Computed values

HSE06 gives interstitial Zn in zinc-blende InP (space group F-43m) (remark: a lower state may be missing; a further charge may be stable; this method missed its lab check) an upper limit of the stable charge-state range of 2 e and a lowest stable defect charge state of 0.00 e.
HISS gives interstitial C near the interface of SiO2 on the polar faces of 4H-SiC (6.8 Å into the 4H-SiC from interface 1, the Si face, (0001), of 4H-SiC against SiO2, bonded to 1 C + 2 Si at charge +2, bonded to 1 C + 3 Si at charge -2, Fermi level at the VBM of 4H-SiC, against graphite) (remark: one site in one model; a lower state of another sort isn't counted; not checked against measurements) a formation energy (q = +2) of 3.61 eV.
r2SCAN + Boltzmann transport with electron-phonon scattering predicts that δ-Pd2Al3 (space group P-3m1) (remark: this method missed its lab check) has an a-axis phonon-limited resistivity at 295 K of 5.57 μΩ·cm, a phonon-limited electrical resistivity along c at 295 K of 7.71 μΩ·cm, a phonon-limited ρ (295 K, from direction-averaged σ) of 6.14 μΩ·cm and an electron mean free path λ at 295 K, from the ρλ product and the phonon-limited resistivity of 24.0 nm.
CCSD(T)//ωB97X-D3(BJ) gives the gas-phase ion-pair formation e⁻ + Rh(MeCp) → Rh⁺ + MeCp⁻ + e⁻ (remark: not checked against measurements; an atom's spin-orbit lowering may be too small) a thermochemical threshold at 0 K of 9.03 eV.
ωB97M-V//ωB97X-D3(BJ) predicts that gaseous SnH(AsH3) (name: (arsine)hydridotin) (remark: not checked against measurements) has an adiabatic ionisation energy of 6.39 eV.
RPBE on r2SCAN geometries predicts that one impact of a neutral 25 eV Xe atom on monolayer of MoS2 (incident along the normal, on a line that passes 1.44 Å from S at the top and 1.89 Å from S at the top, slab at 0 K, at the moment of the greatest force on the projectile) (remark: not checked against measurements; one trajectory, not a mean) has an E_pot − E_pot(slab at rest, projectile at ∞) of 10.48 eV.
r2SCAN+rVV10 predicts that dicobalt hexacarbonyl tert-butylacetylene adsorbed on bare CoSi2(111), ending in a Si-Co-Si trilayer (molecular adsorbate, areal density 0.91 nm⁻²) has a nearest nonbonded approach of adsorbate H to surface Si of 2.77 Å, a largest change in Co-C bond length on adsorption of 0.011 Å and a largest change in Co-Co bond length on adsorption of 0.010 Å.
ωB97M-V//ωB97X-D3(BJ) gives gaseous WCl4(NH2)⁺ (cation of: amidotetrachlorotungsten) a lowest-energy spin multiplicity of 1.
ωB97M-V//PBE0-D3(BJ) gives the gas-phase reaction Rh(CH2CHCHCH2)Cp → Rh(CH2CHCHCH2) + Cp (remark: not checked against measurements; unsure, as CCSD(T) disagrees) a reaction enthalpy at 298 K of 422.1 kJ/mol.
optB88-vdW//rev-vdW-DF2 gives the decomposition of surface-bound N2H4 to 2 surface-bound NH2 fragments on hafnium/nitrogen-terminated HfN(100) (remark: not checked against measurements; the program warned about an electronic state) a ΔE_rxn (species adsorbed separately) of -2.89 eV.
r2SCAN + T-matrix and Boltzmann transport gives ruthenium substituting for gallium in GaAs (gallium(III) arsenide) (q = +1, n_def = 1 × 10²⁰ cm⁻³, no scattering by free carriers) (remark: this method missed its lab check on dopants that give free carriers; the defect's scattering is probably a little low) a lattice thermal conductivity κ_L at room temperature including only the force-constant perturbation of the defect of 36.1 W/m·K.
HSE06 ΔSCF on r2SCAN geometries gives a Zn atom (neighbours O at 1.97, 1.99, 2.02, 2.23 and 2.33 Å; nearest metal Zn at 2.78 Å; 3.89 Å from the defect) at interstitial H (charge +1; as a hydroxyl; nearest metals Ga at 2.3 Å, Ga at 2.4 Å, Zn at 2.6 Å, Zn at 2.6 Å and Ga at 2.9 Å) in amorphous InGaZnO4 (remark: not checked against measurements; a learned potential made the glass; without the cell's charged background, about 0.2 eV higher per unit of positive charge) a core-electron binding energy shift ΔCEBE of Zn 2p from the Zn mean in the defect-free film of -0.01 eV.
transition-state theory on rev-vdW-DF2//r2SCAN+rVV10 gives bis(ethylcyclopentadienyl)ruthenium adsorbed on a full inhibitor layer of 1-hexyne (bound by BuCCH → C6H9* + ½ H2; 6.1 per nm²), less one molecule per cell, on clean (111) surface of copper (supercell area of 1.48 nm²) (remark: not checked against measurements; with estimated vibrations) a log10(k_des/s⁻¹) for molecular desorption at 150 °C of 12.1.
RPBE on rescaled rev-vdW-DF2 geometries gives one tin atom incorporated on the molybdenum sublattice of Mo3Si at 0.6 Å below the silicon-terminated (110) face (remark: the same calculation in rev-vdW-DF2 missed its lab check on pure metals) a formation energy of substitutional Sn on the Mo site (relative to bulk solid α-Sn and Mo) of 0.99 eV and an E_seg (vs. equivalent site 4.1 Å deep, negative when this site is preferred) of -1.91 eV.
scalar-relativistic r2SCAN predicts that an isolated neutral Cd–Ir atom pair (interaction energy as a fraction of the bare internuclear repulsion, lowest state identified) (remark: not checked against measurements) has a screening function Φ(R = 0.4 Å) of 0.0615, a screening function Φ(R = 0.45 Å) of 0.0479, a screening function Φ(R = 0.5 Å) of 0.0380, a screening function Φ(R = 0.6 Å) of 0.0250, a screening function Φ(R = 0.7 Å) of 0.0167 and a screening function Φ(R = 0.8 Å) of 0.0112.
transition-state theory on HSE06-D3(BJ)//r2SCAN+rVV10 gives the reaction O-H* + Hf(NMe2)4 → O-Hf(NMe2)3* + HNMe2 (Hf(NMe2)4 = tetrakis(dimethylamido)hafnium) at a full inhibitor layer of (diethylamino)trimethylsilane (bound by SiMe3(NEt2) + H* → SiC3H9* + C4H11N; 2.5 per nm²) on amorphous HfO2 surface with an OH density of 6.7 nm⁻² (lateral cell area 1.19 nm², under 10 Pa of gas) (remark: not checked against measurements; a surface atom is drawn up, over an unknown barrier; one patch of a glass that a learned potential made; the top may be a constrained point on the way into the layer; with estimated vibrations) a log10 of the back-reaction rate constant in s⁻¹ at 250 °C of 4.9.